Computed values

NiGe in P2_13 (+2% uniaxial strain along [111]) was studied in r²SCAN, where its elastic strain energy equals 2.183 meV/atom and its uniaxial stress σ (positive in tension) equals 2.538 GPa.

Within GGA-PBEsol, BaSrBi4O12 in C2/m (+0.8% biaxial strain in the (001) plane) is found to have an elastic strain energy of 0.470 meV/atom and a half-trace of the in-plane stress tensor (compression negative) of 0.728 GPa.

Within GGA-PBEsol, BaMoS4 in I41/a (+0.8% biaxial strain in the (001) plane) is found to have an elastic strain energy of 0.407 meV/atom and a half-trace of the in-plane stress tensor (compression negative) of 0.373 GPa.

CoAu5 in P4/mmm (+1.5% biaxial strain in the (001) plane) was studied in EAM (force field), where its elastic strain energy equals 1.716 meV/atom and its half-trace of the in-plane stress tensor (compression negative) equals 1.078 GPa.

Within PET-OMAD-S (machine-learned potential), Ag7Zn3 in C2/m (-1% biaxial strain in the (001) plane) is found to have an elastic strain energy of 1.036 meV/atom and a half-trace of the in-plane stress tensor (compression negative) of -0.965 GPa.

Within vdW-DF, CS2 in P4_2/mnm (+2.25% biaxial strain in the (001) plane, other dimensions held) is found to have an elastic strain energy of 1.609 meV/atom and a half-trace of the in-plane stress tensor (compression negative) of 0.384 GPa.

Within r2SCAN+rVV10, SnC2O4 in C2/c (-1.5% biaxial strain in the (001) plane) is found to have an elastic strain energy of 1.410 meV/atom and a half-trace of the in-plane stress tensor (compression negative) of -0.813 GPa.

Ta3MoN2 in P3m1 (-3% biaxial strain in the (0001) plane) was studied in PET-MAD-S 1.6 (machine-learned potential), where its elastic strain energy equals 25.40 meV/atom and its half-trace of the in-plane stress tensor (compression negative) equals -10.45 GPa.

Within GGA-PBEsol, CsRbLi2Br4 in Imm2 (+3.6% shear strain between [100] and [010]) is found to have an elastic strain energy of 0.668 meV/atom and a shear stress of 0.186 GPa.

Within GGA-PBEsol, Pb6S5Se in C2/m (+0.8% uniaxial strain along [100]) is found to have an elastic strain energy of 0.312 meV/atom and a uniaxial stress σ (positive in tension) of 0.504 GPa.

Within SevenNet-l3i5 (machine-learned potential), ordered Ba0.75Sr0.25Mg in P4/mmm (+3% uniaxial strain along [001], other dimensions held) is found to have an elastic strain energy of 2.038 meV/atom and a uniaxial stress σ (positive in tension) of 0.482 GPa.

cubic perovskite TlNiF3 (+2% biaxial strain in the (110) plane, other dimensions held) was studied in HSE, where its elastic strain energy equals 6.172 meV/atom and its half-trace of the in-plane stress tensor (compression negative) equals 3.367 GPa.